Simulation summary

Crystal	Symmetry	Case	Method	Remark	Formation enthalpy [eV/atom]
rhombohedral AlGaSe₂Te	R3m, No. 160	-	PBE+D3(BJ)	-	-0.46
monoclinic V₂Sn₂S₇Se	Cm, No. 8	spins ferromagnetic	vdW-DF-cx	-	-0.81
Sb2POCl	P4/nmm	-	SevenNet-0 (machine-learned potential)	-	-0.67
HfSiC2	P-4m2	-	LDA	-	0.04
monoclinic Al₄PAs₂Sb	Cm, No. 8	-	PBEsol	-	-0.36
rhombohedral Cd₄Rh₂HgSi	R3m, No. 160	-	PET-OMAD-S (machine-learned potential)	-	-0.05
trigonal InGaAsSb	P3m1, No. 156	-	PBEsol	-	-0.11
tetragonal LiAuSb	P4₂22, No. 93	-	LDA	doubtful: it includes the strain energy of another functional's geometry	-0.21
trigonal CSiO₄	P3̄m1, No. 164	-	PBEsol	-	-1.46
NbWO₄	-	two-dimensional crystal	PBEsol	-	-2.20
B1 strontium telluride	-	-	r²SCAN	-	-2.04
rhombohedral Mn₂CoNiSb₂	R3m, No. 160	-	MACE-MPA-0 (machine-learned potential)	-	-0.20